Crystal	Symmetry	System	Theory	Result	expt.
FeCo2Ge2	Pmma	-	r2SCAN	mean density of states in a window of roughly ±0.4 eV centred on EF 0.634 states/eV per atom; spin polarization near the Fermi level -35.03 %; largest atomic spin magnetic moment 2.780 μB	-
URu2Si2 (uranium ruthenium silicide)	C2/m	-	HISS	mean density of states in a window of roughly ±0.4 eV centred on EF 0.318 states/eV per atom; largest atomic spin magnetic moment 1.953 μB	URu2Si2 (CeCu2Si2 type, I4/mmm): ordered moment 0.03 μB (for U)
ordered NbTe0.25S1.75	P3m1	-	rev-vdW-DF2	mean density of states in a window of roughly ±0.4 eV centred on EF 0.537 states/eV per atom; ΔE_mix vs. P-3m1 NbTe2 and P-3m1 NbS2 6.332 meV per atom	-
Mg3Y3CuSi2 (magnesium yttrium copper silicide)	P-62m	-	LDA	mean density of states in a window of roughly ±0.4 eV centred on EF 0.394 states/eV per atom	-
Ti-Mo compound Ti5Mo	P-1	neutral vacancy on the Mo sublattice, supercell size: 36 atoms	r2SCAN	mean density of states in a window of roughly ±0.4 eV centred on EF 1.242 states/eV per atom	-
BaSrMgIn	F-43m	Ag substituting for Mg, 1 in 8	rMS-RPBEl	mean density of states in a window of roughly ±0.4 eV centred on EF 0.785 states/eV per atom	-
CaCo2SiGe	I4mm	Zn on the Si site, 1 of 5 replaced	SCAN+rVV10	mean density of states in a window of roughly ±0.4 eV centred on EF 0.464 states/eV per atom	-
Pd-Al compound PdAl	P213	Cu on the Pd site, 1 of 16 replaced	r2SCAN	mean density of states in a window of roughly ±0.4 eV centred on EF 0.213 states/eV per atom	-
Zr-Pd-Sn compound ZrPd14Sn	P4/mmm	neutral vacancy on the Pd sublattice (site 4 of 5), supercell size: 32 atoms	r2SCAN+SOC	mean density of states in a window of roughly ±0.4 eV centred on EF 0.893 states/eV per atom	-
hexagonal WC	P-6m2	In substituting for W, 1 in 18	PBEsol	mean density of states in a window of roughly ±0.4 eV centred on EF 0.231 states/eV per atom	-
Ta-Ru compound TaRu3	R-3m	-	r2SCAN+SOC	mean density of states in a window of roughly ±0.4 eV centred on EF 1.050 states/eV per atom	-
Rh2PdSb (rhodium palladium antimonide)	I4/mmm	Pt on the Rh site, 1 of 16 replaced	TM	mean density of states in a window of roughly ±0.4 eV centred on EF 0.919 states/eV per atom	-
Cr2AgS4 (chromium silver sulfide)	I41/amd	Hg on the Ag site, 1 of 4 replaced	AM05	mean density of states in a window of roughly ±0.4 eV centred on EF 0.404 states/eV per atom; spin polarization near the Fermi level 83.26 %; net spin magnetisation per cell 21.05 μB; largest atomic spin magnetic moment 2.782 μB	-
CaLaAgSi3 (calcium lanthanum silver silicide)	Fmmm	neutral vacancy on the La sublattice, supercell size: 24 atoms	r2SCAN	mean density of states in a window of roughly ±0.4 eV centred on EF 0.284 states/eV per atom	-
Sc-V-Ru compound Sc4VRu5	P4/mmm	neutral Sc-on-Ru antisite (site 2 of 3), supercell size: 40 atoms	HSE12	mean density of states in a window of roughly ±0.4 eV centred on EF 0.379 states/eV per atom	-
Zr6NO	R32	-	vdW-DF3-opt2	mean density of states in a window of roughly ±0.4 eV centred on EF 0.760 states/eV per atom	-
Ca-Rh-In compound Ca2RhIn8	P4/mmm	-	LDA	mean density of states in a window of roughly ±0.4 eV centred on EF 0.426 states/eV per atom	-
Y-Ag-In compound YAgIn5	P4/mmm	Cd on the In site (12-fold site), 1 of 20 replaced	HSE06	mean density of states in a window of roughly ±0.4 eV centred on EF 0.356 states/eV per atom	-
Mg-Pt-Al compound MgPt2Al	I4/mmm	neutral vacancy on the Pt sublattice, supercell size: 32 atoms	r2SCAN	mean density of states in a window of roughly ±0.4 eV centred on EF 0.288 states/eV per atom	-
CrTi2ZrN4 (chromium titanium zirconium nitride)	P4/mmm	neutral vacancy on the N sublattice (next to 4 Ti and 2 Zr), supercell size: 32 atoms	HSE06	mean density of states in a window of roughly ±0.4 eV centred on EF 0.284 states/eV per atom; spin polarization near the Fermi level 10.63 %; largest atomic spin magnetic moment 2.920 μB	-
Sc4P3Te	P63/mmc	-	TASK	mean density of states in a window of roughly ±0.4 eV centred on EF 0.257 states/eV per atom	-
V-Pd-Ni compound V2Pd9Ni	P4/mmm	Au on the Pd site (site 2 of 4), 1 of 36 replaced	r2SCAN	mean density of states in a window of roughly ±0.4 eV centred on EF 0.952 states/eV per atom; spin polarization near the Fermi level 21.34 %; net spin magnetisation per cell 17.13 μB; largest atomic spin magnetic moment 1.609 μB	-
LaNi3GaB (lanthanum nickel gallium boride)	P-31m	neutral vacancy on the La sublattice (next to 6 B, 2 La and 12 Ni), supercell size: 36 atoms	HISS	mean density of states in a window of roughly ±0.4 eV centred on EF 0.304 states/eV per atom	-
Mg-La-Co compound MgLa2Co2	P4/mbm	Al on the Co site, 1 of 12 replaced	PBEsol	mean density of states in a window of roughly ±0.4 eV centred on EF 1.132 states/eV per atom; spin polarization near the Fermi level -8.66 %; net spin magnetisation per cell 1.194 μB; largest atomic spin magnetic moment 0.630 μB	-